According to r2SCAN+rVV10, Bi substituting for Mo in MoO3-II (space group P21/m) (25% Bi) has a unit cell dimension a of 3.906 Å, a b of 3.784 Å, a lattice constant c of 7.214 Å, a ⟨d⟩ from the doped site to its 4 NNs of 2.059 Å and a per-atom volume change ΔV/V0 of 3.432 %. According to DFT (r2SCAN), a neutral Bi interstitial (Bi_{i}) in Y6CuBi2 (space group No. 157) (simulation box of 27 atoms) has a spin polarisation in the vicinity of the Fermi level of -9.41 %.